Computed values

| Compound | Space group | System | Method | Result |
|---|---|---|---|---|
| hexagonal MoWTaP3 | P-6m2 | - | vdW-DF-cx | density of states within about 0.4 eV of the Fermi level 0.407 states/eV per atom |
| tetragonal Ga8CoY2 | P4/mmm | +2.4% biaxial strain in the (110) plane | LDA | density of states within about 0.4 eV of the Fermi level 0.345 states/eV per atom; energy relative to the unstrained cell 11.43 meV/atom; mean in-plane stress, positive in tension 4.403 GPa |